{"compound": "VSi2", "space_group": "P6222", "system": "stoichiometric crystal", "method": "RPBE + transition-state theory with r2SCAN vibrations", "remark": "the same calculation in r2SCAN missed its lab check on diffusion in compounds; leaves out a mechanism that could be faster; a lower path may exist", "Ea of Si net-transport diffusivity (not tracer) at 300 °C, ⊥ c [eV]": 2.47, "lg(D⊥c/(cm²/s)) of Si, net-transport non-tracer diffusivity, T = 100 °C": -34.7, "lg(D⊥c/(cm²/s)) of Si, net-transport non-tracer diffusivity, T = 300 °C": -23.0, "lg(D⊥c/(cm²/s)) of Si, net-transport non-tracer diffusivity, T = 400 °C": -19.8}
{"compound": "(O2)_i in a-InGaZnO4", "system": "void-edge site that at charge 0 holds triplet O2 bound end-on to In, O–In = 2.63 Å, distal O not bonded to a metal, Fermi energy at the conduction band bottom, O2 gas as reference", "method": "HISS", "remark": "a learned potential made the glass; not checked against measurements, and a related check on crystals missed; without dispersion; one site in one model", "defect formation energy, q = 0 [eV]": 0.46, "defect formation energy, q = -1 [eV]": -0.16, "defect formation energy, q = -2 [eV]": -0.97}
{"compound": "H loss from SiH2OC(CH3)(CHC(CH3)(O))* to give SiHOC(CH3)(CHC(CH3)(O))* + H* on RhSi(011) (MnP-type, Si-terminated, axis convention b < a < c)", "method": "RPBE//rev-vdW-DF2", "remark": "not checked against measurements", "ΔEr (each adsorbed species calculated separately) [eV]": -0.26}
{"compound": "Si(100) (2×1) reconstructed surface with every dimer atom capped by one H", "system": "reaction [C4H9O3P]H* + HfCl4 → [C4H9O3P]HfCl3* + HCl at a full inhibitor layer of butylphosphonic acid (bound by BuPO3H2 + H* → PC4H10O3* + H2; 5.1 per nm²), simulation cell cross-section 1.18 nm²", "method": "rev-vdW-DF2//r2SCAN+rVV10", "remark": "not checked against measurements; from a constrained structure, not a true saddle; the products lie above the transition state", "energy of the transition state with respect to the separated reactants [eV]": 1.63}
{"compound": "aqueous cleavage of the Si-O bond of Si(OH)2-O in the ring Si(OH)2O(SiH2O) (a cluster model of strained SiO2) by water", "system": "+3 explicit H2O, pure H2O, associative", "method": "ωB97M-V/C-PCM//B3LYP-D4", "remark": "this method missed its lab check; the change with temperature is unreliable", "log₁₀(k_TST/s⁻¹) per bond (pure H₂O, 80 °C)": 4.9, "log₁₀(k_TST/s⁻¹) per bond (pure H₂O, 160 °C)": 4.7}
{"compound": "TS of the addition reaction MoOCl3(g) + CH3OH(g) → Mo(CH3O)(OH)Cl3(g)", "system": "along the doublet reaction coordinate", "method": "ωB97X-D3(BJ)", "unsigned imaginary frequency νi [1/cm]": 1748, "Σq_Hirshfeld (atoms of reactant 1) [e]": 0.01, "total spin population on the atoms of the first reactant": 0.95}
{"compound": "reaction Ru(PhEt)(chd)* → Ru(cyclo[CH2CHCHCHCHCH])(PhEt)* + H* on Ru(0001) precovered with 7.5 NH per nm²", "system": "1.59 nm² cell, PhEt: ethylbenzene, chd: 1,3-cyclohexadiene", "method": "optB88-vdW//rev-vdW-DF2", "remark": "the same calculation in rev-vdW-DF2 missed its lab check on clean surfaces' barriers", "reaction barrier measured from the adsorbed reactant [eV]": 0.94}
{"compound": "the aqueous cleavage of the Si-N bond of Si(NH2)2(OH)-N(SiH3)2 (a cluster model of silicon nitride) by acid hydrolysis with H3O⁺", "system": "3 further explicit waters, etchant at 1 mol/L, associative path", "method": "DLPNO-CCSD(T)/CBS//B3LYP-D4 plus ωB97M-V/SMD solvation", "remark": "this method missed its lab check", "Int3 adduct free energy vs. free reactants (25 °C) [kJ mol⁻¹]": -29.1, "Gibbs free energy of the fourth transition state (3 H transfers) relative to the separated reactants at 25 °C [kJ mol⁻¹]": 21.2, "free energy of the adduct INT4 relative to the isolated reactants at 25 °C [kJ mol⁻¹]": -39.4, "relative free energy ΔG of the Si–N bond-breaking transition state TS5 at 25 °C (separated reactants taken as zero) [kJ mol⁻¹]": -29.4, "G(product complex) − G(separated reactants) at 25 °C [kJ mol⁻¹]": -97.3}
{"compound": "3C-SiC", "space_group": "F-43m", "system": "Fe_C center, atoms exchanged with reservoirs of the pure elements", "method": "HSE06", "remark": "a hybrid suits this metal reservoir poorly; not checked against measurements", "defect formation enthalpy with the Fermi energy at midgap [eV]": 5.10, "most stable charge state with the Fermi level at midgap [e]": 2, "defect formation energy of the +3 charge state for EF at the valence band edge [eV]": 2.44, "defect formation energy of the +2 charge state for EF at the valence band edge [eV]": 2.87, "defect formation energy of the +1 charge state for EF at the valence band edge [eV]": 4.03, "defect formation energy of the 0 charge state for EF at the valence band edge [eV]": 5.93}
{"compound": "surface dissociation step CH3NH2* + * → CH2NH2* + H* on Al/Co-terminated CoAl(110)", "method": "harmonic transition-state theory on RPBE//rev-vdW-DF2", "log10 of the forward rate constant in s⁻¹ at 200 °C": 3.4, "log10 of the forward rate constant in s⁻¹ at 300 °C": 5.0, "log10 of the forward rate constant in s⁻¹ at 400 °C": 6.2, "log10 of the backward rate constant in site⁻¹ s⁻¹ at 300 °C and unit coverages": 5.1, "reactive sticking coefficient at 300 °C (log10)": -8.2}
{"compound": "non-crystalline Al2O3 with 7.2 surface OH groups per square nanometer", "system": "reaction InMe3 → InMe2* + Me* (InMe3 = trimethylindium), simulation cell cross-section 1.11 nm²", "method": "optB88-vdW//r2SCAN+rVV10", "remark": "r2SCAN+rVV10 missed its lab check on barriers; one patch of a glass that a learned potential made; the slab has a lower form", "energy of the transition state with respect to the separated reactants [eV]": -0.88}
{"compound": "Mo", "space_group": "Im-3m", "system": "substitutional-interstitial Al-C pair (Al on the Mo site), 108-site supercell, pair separation 3.53 Å, 2 common host neighbors, C coordinated by 6 Mo", "method": "RPBE on rescaled r2SCAN geometries", "remark": "not checked against measurements; the interaction reaches far, so further shells and periodic images may matter", "binding energy Eb (positive values indicate an attractive interaction) [eV]": 0.137}